DFT results

According to r2SCAN meta-GGA, LiCaP [P6₃/mmc, #194] has a volume of 19.2 Å³/atom.